First-principles data

crystal  space group  system  theory  remark  result
the reaction Co(CH3C(O)CC(CH3)O)(acac)* → Co(acac)* + CH3C(O)CC(CH3)O* on Co/Si-terminated CoSi2(110)  -  acac: acetylacetonate  harmonic transition-state theory on RPBE//rev-vdW-DF2  the surface itself rearranges; the barrier may be too low, as DFT didn't follow the whole path; the barrier may be far too high, as the path may not begin at the reactant's lowest pose  log₁₀(k_−1/s⁻¹), reverse step, per site with θ = 1 for each reacting adsorbate, T = 300 °C -7.3
polar o-phase (Pca21) Hf0.5Zr0.5O2 (111) layer between two grounded Ir (111) contacts  -  6 cation planes thick, ordered alloy, fcc Ir strained to fit the film, abrupt single-domain model, polarization counted from cubic fluorite, with 1/2 N added for each outermost cation at its top interface, polarized away from the top interface, planes counted from the interface that the polarization points away from  r2SCAN+rVV10  not checked against measurements  out-of-plane polar cation–anion displacement in cation layer 1 0.14 Å; out-of-plane polar cation–anion displacement in cation layer 2 0.14 Å; out-of-plane polar cation–anion displacement in cation layer 3 0.14 Å; out-of-plane polar cation–anion displacement in cation layer 4 0.15 Å; out-of-plane polar cation–anion displacement in cation layer 5 0.14 Å; out-of-plane polar cation–anion displacement in cation layer 6 0.20 Å
amorphous In-Ga oxide (In:Ga = 1:1)  -  In atom (bonded to 6 O; 2.66 Å from the defect) at an O vacancy (charge +2; the missing O was bonded to 3 In; nearest metals In at 2.7 Å, In at 2.7 Å, Ga at 2.8 Å, In at 2.9 Å and In at 3.2 Å)  r2SCAN  not checked against measurements; a learned potential made the glass; without the cell's charged background, about 0.2 eV higher per unit of positive charge; with the core hole its sign may differ  initial-state In 1s core-level shift (CLS) from the mean In binding energy in the defect-free film 0.45 eV; initial-state indium 1s core-electron binding energy minus that of the same atom without the defect 0.33 eV
decomposition of N2H4* to NH2NH* + H* over Ir(211) in the presence of coadsorbed cyclopentadienyl (Cp) at 1.6 nm⁻²  -  lateral cell area: 1.82 nm²  rev-vdW-DF2  this method missed its lab check on clean surfaces' barriers; the clean surface's cell may differ in width  E_TS(covered) − E_TS(clean), both relative to the gas phase 0.38 eV
hydroxylated α-cristobalite SiO2(101) (single silanols, 4.9 OH/nm²)  -  band of the Si-O stretch of OH bonded to Si (mixed with the motion of the slab's own bonds; 3 modes per cell) at the reacting site after the step Al-O-H* + HfCl4 → Al-O-HfCl3* + HCl (earlier: AlMe3 monomer binds at O-H and loses Me as CH4, then H2O replaces the grafted group's Me with OH, releasing CH4 (twice)), A_cell = 1.6 nm²  r2SCAN+rVV10  the product may have lower forms  d_avg of the bonds involved in the stretching mode 1.618 Å; k_∥ (Cartesian, interatomic, along the bond) 28.3 eV/Å²; contribution of the assigned motion to the band 75 %
•Ge≡Ge3 defect near the GeO2/Ge(001) interface  -  0.9 Å into the Ge from interface 1, total charge 0, reaction: Ge• + HCl → Ge-Cl + H  LC-ωPBE  one path at one site in one model; an end point may not be fully relaxed; may include a change elsewhere in the stack; not checked against measurements  forward barrier height 1.52 eV; E_a,rev 0.59 eV; reaction energy ΔE_r (E_FS − E_IS) 0.92 eV
4H-SiC:Zn (P63mc, 1.56% of Si sites, [Zn] = 7.6×10²⁰ cm⁻³)  -  neutral dopant in a periodic supercell, hexagonal site with 4 C neighbors, undoped r2SCAN lattice parameters, 3m site symmetry, without SOC  HSE06 on r2SCAN geometries  not checked against measurements; another form is close in energy, and other methods may prefer it; one dopant per cell can't show mixed charge states  number of delocalized host-band carriers per dopant atom 0.00
Si-H cleavage reaction between F⁻(aq) and the SiH(GeH3)(OH)-H cluster model of SiGe  -  explicit solvation by 3 further H2O, 1 mol dm⁻³ etchant, by an associative mechanism  ωB97M-V/SMD//B3LYP-D4  this method missed its lab check; rough, as its top isn't a saddle  gas-phase electronic component of the free-energy barrier at 25 °C -43.8 kJ/mol; implicit solvation contribution to the free energy barrier at 25 °C 65.8 kJ/mol; zero-point energy contribution to the Gibbs free energy of activation at 25 °C 1.0 kJ/mol; thermal enthalpy contribution to the Gibbs free energy of activation at 25 °C -5.3 kJ/mol; −TΔ‡S (25 °C) 64.5 kJ/mol
the reactant complex of the gas-phase ligand exchange Co(tmeda)Cl2 + Zn(C2H5)2 → Co(tmeda)(C2H5)Cl + Zn(C2H5)Cl  -  quartet; tmeda: tetramethylethylenediamine  ωB97M-V//ωB97X-D3(BJ)  not checked against measurements  H_rel (298 K, separated reactants as zero) -49.2 kJ/mol
cubic BN  F-43m  Ni_{i} migration, path: the lowest for long-range travel, charge 0  HSE06  not checked against measurements  activation barrier for hopping 1.22 eV; migration volume (positive if pressure raises the barrier) -0.3 Å^3; strain derivative of the migration barrier for biaxial strain in the (001) plane (tensile positive), minimum over orientations 5 meV/%; strain derivative of the migration barrier for biaxial strain in the (001) plane (tensile positive), maximum over orientations 16 meV/%; min. dE_m/dε over orientations (uniaxial stress ∥ [110], tensile ε > 0) -147 meV/%; highest change in migration barrier per unit tensile strain over all orientations, uniaxial stress along [110] 151 meV/%
reaction HCOOH* → HCO* + OH* on Mo(110) precovered with 2.3 (EtCp) per nm²  -  lateral cell area: 1.75 nm²  RPBE//rev-vdW-DF2  any barrier to entering the layer is left out  apparent activation barrier, referenced to the gas-phase reactant 0.57 eV
Hf0.5Zr0.5O2 on Si(001) with an interfacial SiO2 layer  -  O atom (bonded to 3 Zr at 2.07 to 2.38 Å and 1 Hf at 2.15 Å; 2.4 Å from the defect's centre; 2.7 Å into the amorphous Hf0.5Zr0.5O2 from the SiO2/Hf0.5Zr0.5O2 interface nearest the channel's lower face) at an O vacancy (charge 0; 0.9 Å into the amorphous Hf0.5Zr0.5O2 from the SiO2/Hf0.5Zr0.5O2 interface nearest the channel's lower face) in a stack  HSE06 ΔSCF  atoms' shifts narrowly missed their lab check; one small model of the interface  defect-induced shift in the O 1s binding energy of the same atom 0.17 eV
ceria (CeO2)  -  zirconium incorporated on the cerium sublattice (Zr_{Ce})  DD-RSH-CAM  -  ZPL (e⁻ capture at q = +3) 3.78 eV; structural relaxation energy after a defect of charge +3 captures an electron 1.51 eV; average vibrational quantum for electron capture by a centre of charge +3 91 meV; classical barrier height E_b for radiationless electron capture at defect charge +3 0.86 eV; photoluminescence peak energy for radiative recombination of a conduction-band electron with the defect in charge state +3 2.28 eV; spectral width of the emission at room temperature (e⁻ capture, initial q = +3) 0.90 eV
the aqueous cleavage of the Ge-H bond of GeH2(GeH3)-H (a cluster model of germanium) by OH⁻ with N(CH3)4⁺  -  3 further explicit waters, etchant at 1 mol/L, its parts already together, direct path with no adduct  LC-ωPBE-D3(BJ)/SMD//B3LYP-D4  this method missed its lab check; no saddle was found, so a constrained structure stands in for it  Gibbs free energy of the first transition state (Ge-O bond formation and Ge-H bond cleavage) relative to the separated reactants at 25 °C 114.3 kJ/mol
HfO2  Pca21  Al on Hf's site next to Ta on Hf's site, charge -1, spin 1/2, about C1 symmetry, nucleus: Al with 6 O at 1.89 to 2.10 Å, part of the defect, 3.73 Å from the atom with the most spin  HSE06  the electron may be partly the host's own; the isotropic part lacks core polarization  isotropic hyperfine parameter a for ²⁷Al 0.14 MHz; ²⁷Al anisotropic hyperfine constant b (A∥ = a + 2b) 0.38 MHz
m-ZrO2  -  chlorine incorporated on the oxygen sublattice (Cl_{O}), O site surrounded by 3 Zr atoms averaging 2.09 Å away, m_tot(q = +2) = 1 μB, m_tot(q = +1) = 0 μB  HSE06  one charge is never the lowest (negative U); such barriers missed their lab check, and real ones can be far lower  classical barrier to electron trapping by the defect in charge state +2, from configuration-coordinate curves 2.19 eV
β-Si3N4(0001) with 6.0 NH2 and 6.0 NH per nm²  -  reaction N-H* + Co(iPr-amd)2 → N-Co(iPr-amd)* + HiPr-amd (first ligand exchange; iPr-amd = N,N'-diisopropylacetamidinato), 1.50 nm² cell  transition-state theory on rev-vdW-DF2//r2SCAN+rVV10  r2SCAN+rVV10 missed its lab check on barriers; a higher saddle may lie on the way; the products lie above the transition state  log10 k (s⁻¹) for barrier crossing from the adsorbed state, 100 °C 3.3; log10 k (s⁻¹) for barrier crossing from the adsorbed state, 200 °C 5.2; log10 k (s⁻¹) for barrier crossing from the adsorbed state, 300 °C 6.3; log10 k (s⁻¹) for barrier crossing from the adsorbed state, 400 °C 7.2
one excess Mn atom in organosilicate low-k dielectric (SiCOH) with 1/4 of bridges as CH2  -  charge state q = 0, lowest-energy site per supercell, averaged over supercells  r2SCAN+rVV10 on r2SCAN geometries  not checked against measurements; the glass is a bond-switching model  E_sol (ref. bulk Mn) 1.94 eV; solution energy (atomic Mn reference) -1.52 eV
initially bare α-Al2O3(0001), after replacing 10.2 O per nm² by S  -  A = 1.37 nm² per surface cell  HSE06//r2SCAN+rVV10  a rebuilt layer, which a real surface needn't reach  valence band edge of the top half of the slab, referenced to the vacuum level -7.36 eV; E_LUMO − E_vac for the upper half of the slab -3.03 eV
cubic Si  Fd-3m  Re substituting for Si at the interstitial-type Frank partial, Burgers vector 1/3⟨111⟩, line along ⟨110⟩, fault plane (111), core structure: 5/7 ring, with every atom fourfold, one defect per 15.4 Å of line  HSE06 on r2SCAN geometries  the same calculation in r2SCAN missed its lab check  defect–dislocation interaction energy at defect charge q = -1, with attraction counted as positive 1.48 eV; defect–dislocation interaction energy at defect charge q = 0, with attraction counted as positive 1.42 eV
Zr(NEtMe)4 adsorbed on hydroxylated rutile SnO2(110), with 4.7 terminal OH and 4.7 bridging OH per nm²  -  coverage 0.58 × 10¹⁴ cm⁻², molecular state  r2SCAN+rVV10  the gap nearly closes, so it's sensitive to the cell and method; at best metastable, as a reacted form is lower in r2SCAN+rVV10  minimum Zr-O distance between adsorbate Zr and surface O 2.36 Å; O-H(surf)···N hydrogen bond length (shortest, H···N) 1.95 Å; largest change in zirconium-nitrogen bond length on adsorption 0.138 Å; largest change in carbon-nitrogen bond length on adsorption 0.011 Å; largest change in carbon-hydrogen bond length on adsorption -0.011 Å
ZrO2 (polar orthorhombic, No. 29) doped with Ba and W on 6.25% and 6.25% of the cation sites respectively  -  at zero stress, one Zr28Ba2W2O64 SQS realization, spatially uniform switching, roles of polar and spacer layers exchanged  LDA  the same calculation in r2SCAN+rVV10 missed its lab check; real films switch at far lower fields  forward-switching intrinsic E_c, from the steepest gradient of the energy–polarization path 7.3 MV/cm; intrinsic coercive field from the maximum slope of the switching path, backward 9.1 MV/cm
CH3OH* dissociation to CH3* and OH* on the Si termination of ZrSi2(021) (c < a < b setting)  -  -  r2SCAN+rVV10//rev-vdW-DF2  the same calculation in rev-vdW-DF2 missed its lab check; a lower path, on which other bonds change too, may exist  reaction barrier measured from the adsorbed reactant 1.37 eV; apparent activation barrier, referenced to the gas-phase reactant 0.57 eV
tetragonal (P42/nmc) HfO2 with Y on 6.25% of the cation sites and P on 6.25% of the cation sites  -  stress-free, one quasi-random Hf28Y2P2O64 cell  PBEsol  not checked against measurements; the tetragonal cell is distorted, and is tetragonal only on average  average ion-clamped dielectric constant ε_∞ 4.95
orthorhombic Hf0.5Zr0.5O2(100) on amorphous SiO2  -  O vacancy with added N (charge -1; 0.8 Å into the orthorhombic Hf0.5Zr0.5O2 from the interface; nearest its centre are N at 0.0 Å, Zr at 2.0 Å and Hf at 2.0 Å) in a stack  PBEsol on HSE06 geometries  atoms' shifts narrowly missed their lab check; one small model of the interface; the alloy is an ordered stand-in  initial-state Zr 3d binding energy shift due to the defect, for a single atom 3.1 Å from the defect centre -0.15 eV; initial-state O 1s binding energy shift due to the defect, for a single atom 3.1 Å from the defect centre -0.22 eV; initial-state Si 2p binding energy shift due to the defect, for a single atom 3.2 Å from the defect centre -0.24 eV; initial-state O 1s binding energy shift due to the defect, for a single atom 3.2 Å from the defect centre -0.22 eV
non-crystalline Ga-Zn oxide of metal composition Ga:Zn = 1:2  -  O atom (neighbours Ga at 1.87 Å (which has 4 O), Zn at 1.90 Å (4 O), Zn at 2.03 Å (4 O); 3.64 Å from the defect) at an O vacancy (charge 0; the missing O was bonded to 1 Ga and 2 Zn; nearest metals Zn at 1.3 Å, Ga at 1.6 Å, Zn at 2.2 Å, Zn at 3.4 Å and Ga at 3.4 Å)  HSE06 ΔSCF on r2SCAN geometries  not checked against measurements; a learned potential made the glass  O 1s core-level binding energy shift relative to the O average in the defect-free film -0.74 eV
non-crystalline Ga-Zn oxide of metal composition Ga:Zn = 2:1  -  O atom (bonded to 2 Ga and 2 Zn; 3.06 Å from the defect) at interstitial H (charge -1; as H on metal; nearest metals Zn at 1.6 Å, Zn at 1.7 Å, Zn at 2.8 Å, Ga at 3.0 Å and Zn at 3.1 Å)  r2SCAN  such values missed their lab check; a learned potential made the glass; usually not the lowest form at this charge  ¹⁷O quadrupole coupling constant (C_Q) -1.49 MHz; EFG tensor asymmetry 0.83
amorphous indium gallium zinc oxide with an atomic ratio of In:Ga:Zn = 3:1:2  -  O atom (neighbours Zn at 2.02 Å (which has 4 O), In at 2.10 Å (5 O), In at 2.17 Å (5 O), Zn at 2.39 Å (5 O)), non-defective cell, melt-quench realization 5, spectrum broadened by 1 eV, photon energies calibrated using the experimental ZnO peak  r2SCAN with half a core hole  not checked against measurements; a learned potential made the glass  X-ray absorption cross-section σ at O K-edge peak 1 of 3 0.85 Mb; peak absorption cross section at the oxygen K edge (2nd peak out of 3) 0.90 Mb; σ_abs at the 3rd of 3 O K-edge peaks 0.53 Mb
bare TiN(100) surface  -  ordered monolayer of the phosphonic acid C6H2F5O3P (R-PO(OH)2 → RPO3H* + ½ H2, R = pentafluorophenyl), molecules packed at 3.2 per nm², 2 to a cell  BEEF-vdW on rev-vdW-DF2 geometries  this kind of calculation missed its lab check; such changes were mostly too negative  ΔWF upon coating 1.73 eV
rutile TiO2  P42/mnm  Pd on Ti's site, charge -2, spin 1, about D2h symmetry, nucleus: O with 2 Ti at 1.86 Å and 1 Pd at 2.10 Å, 2.1 Å from the atom with the most spin, mean of 2 alike  HSE06  -  ¹⁷O principal hyperfine coupling constant (smallest in magnitude) -35.1 MHz; intermediate-magnitude principal value of the ¹⁷O hyperfine tensor -35.4 MHz; oxygen-17 hyperfine interaction tensor eigenvalue farthest from zero -45.4 MHz; core correction A_1c to the ¹⁷O Fermi-contact hyperfine coupling 1.97 MHz
bare Cu(100)  -  ordered monolayer of the alkyne C12H5F17 (R-C≡CH → RCC* + ½ H2, R = 1H,1H,2H,2H-perfluorodecyl), 3.16 molecules per nm², 1 per cell  BEEF-vdW on rev-vdW-DF2 geometries  not checked against measurements  average reaction energy per adsorbate (uncoated surface and gas as reference, negative = favourable) -1.38 eV; WF of the uncoated surface 4.73 eV
cubic Y2O3  Ia-3  F on O's site next to Hf on Y's site, charge -1, spin 1/2, on the Y site with 6 O at a mean 2.28 Å, about C1 symmetry, nucleus: Y with 6 O at 2.24 to 2.38 Å, 3.71 Å from the atom with the most spin  HSE06  hardly checked against measurements for such a metal; the orbital term is left out, and may be large; the isotropic part lacks core polarization  ⁸⁹Y isotropic hyperfine coupling constant -21.3 MHz; axial component b of the ⁸⁹Y hyperfine tensor (where A∥ = a + 2b) -2.93 MHz